Q: What does DFT-r2SCAN give for Ti8FeGa2 (Immm)?
A: The states at the Fermi level per eV per atom of its element (Ti 3d) is 0.71, the states at the Fermi level per eV per atom of its element (Fe 3d) is 0.31, the states at the Fermi level per eV per atom of its element (Ga 4s) is 0.008 and the states at the Fermi level per eV per atom of its element (Ga 4p) is 0.13.

Q: What does DFT-r2SCAN give for Ti4CuC2S (P-6m2)?
A: The states at the Fermi level per eV per atom of its element (Ti 3d) is 0.69, the states at the Fermi level per eV per atom of its element (Cu 3d) is 0.13, the states at the Fermi level per eV per atom of its element (C 2p) is 0.064 and the states at the Fermi level per eV per atom of its element (S 3p) is 0.031.

Q: What does DFT-r2SCAN give for HfRh6Ga5 (Cmmm)?
A: The states at the Fermi level per eV per atom of its element (Hf 5d) is 0.22, the states at the Fermi level per eV per atom of its element (Rh 4d) is 0.32, the states at the Fermi level per eV per atom of its element (Ga 4s) is 0.031 and the states at the Fermi level per eV per atom of its element (Ga 4p) is 0.14.

Q: What does DFT-r2SCAN give for Mg3Rh2 (P4/mbm)?
A: The states at the Fermi level per eV per atom of its element (Rh 4d) is 0.27.

Q: What does DFT-r2SCAN give for Ag7BiSe6 (R3)?
A: The states at the Fermi level per eV per atom of its element (Ag 4d) is 0.29, the states at the Fermi level per eV per atom of its element (Bi 6s) is 0.18, the states at the Fermi level per eV per atom of its element (Bi 6p) is 0.095 and the states at the Fermi level per eV per atom of its element (Se 4p) is 1.07.

Task: estimate the r2SCAN+rVV10 result for Y6Si2Te3Se (C2/m).
Answer: states at the Fermi level per eV per atom of its element (Y 4d) 0.57, states at the Fermi level per eV per atom of its element (Si 3p) 0.095, states at the Fermi level per eV per atom of its element (Te 5s) 0.003, states at the Fermi level per eV per atom of its element (Te 5p) 0.077 and states at the Fermi level per eV per atom of its element (Se 4p) 0.051

Q: What does DFT-r2SCAN give for Ag4OF (P2/m)?
A: The states at the Fermi level per eV per atom of its element (Ag 4d) is 0.080, the states at the Fermi level per eV per atom of its element (O 2p) is 0.60 and the states at the Fermi level per eV per atom of its element (F 2p) is 0.037.

Q: What does DFT-r2SCAN give for Ba2Pd3As3 (Immm)?
A: The states at the Fermi level per eV per atom of its element (Ba 5d) is 0.20, the states at the Fermi level per eV per atom of its element (Pd 4d) is 0.27, the states at the Fermi level per eV per atom of its element (As 4s) is 0.026 and the states at the Fermi level per eV per atom of its element (As 4p) is 0.38.